formula & symmetry & system & method & remark & formation energy relative to that of C on Si's site [eV] \\
\hline
platinum silicide (PtSi) & Pnma & C at a vacancy of Pt near Pt on Si's site & GGA-PBEsol & not checked against measurements; the crystal distorts easily, so it may depend on the cell; may depend on the cell's size & -0.92 \\